PBE predicts that Au1 Ba1 Bi1 (F-43m, cubic) has a volumetric mass density of 8.76 g/cm^3, an E_compound − E_competing phases of 121 meV atom⁻¹, an atomisation energy per atom of 3.18 eV per atom and a Fermi-level density of states of 0.05 per eV per atom.

r2SCAN+rVV10 predicts that Bi1 K3 S3 (P2₁3, cubic) has a volumetric mass density of 3.41 g/cm^3, an E_compound − E_competing phases of -62 meV atom⁻¹ and an atomisation energy per atom of 3.23 eV per atom.

Our DFT code (PBE) gives Pt₃Au/Ru(0001) (ε = −1%, T = 200 °C) a lowest energy of exchange with the subsurface layer of 0.89 eV, a metal–CO stretching wavenumber at the top site of 473 1/cm, a C–O stretch frequency of on-top CO of 2068 1/cm, a temperature of desorption of 343 K and a θ_CO of 0.23 ML.

PBE predicts that Ba1 Ir1 Si1 (P4/nmm, tetragonal) has an enthalpy of formation of -0.74 eV per atom.

r2SCAN+rVV10 gives the (001) surface plane of Be4 Cs1 La1 N4 (P4/mbm, tetragonal) a valence band maximum below the vacuum level of 1.29 eV.

r2SCAN+rVV10 predicts that Hf2 Hg1 S6 Ti1 (R-3, rhombohedral) has an enthalpy of formation of -1.44 eV per atom.

Our DFT code (LDA) gives MoC/HfO₂ (2.8 nm)/SiO₂ (0.4 nm) with 1 Al in the cap plane a gate voltage at threshold of 0.0446 V, a log₁₀ of the gate dielectric leakage of -5.42 A/cm², an effective work function φ_eff of 4.25 eV and a W_sep of 3.69 J/m^2.

r2SCAN gives F10 S9 Sm8 Sr2 (I-4m2, tetragonal) an enthalpy of formation of -3.34 eV per atom.

Our DFT code (PBEsol) gives GaAs: GaAs with 3 As removed, in charge state −1, structure 77fd20 an energy relative to the starting structure of -0.32 eV.

VASP (PBEsol with hybrid band edges) gives cadmium-doped InSe containing 20 mol% GaSe, with a dopant concentration of 10^16.7 cm⁻³, grown at 325 °C and anion share 1 (remark: in holes, at the solubility limit) a log10 of the doping limit per cubic centimeter of 14.85.

In the lab, Bi2 Ge1 Te4 (R-3m) shows a band gap of 0.23 eV. PBE predicts that Bi2 Ge1 Te4 (R-3m, rhombohedral) (compare: mixture) has a PBE band gap of 0.78 eV.

r2SCAN gives Ag1 Ba2 Pt1 (Fm-3m, cubic) a volume of 30.1 Å³ per atom.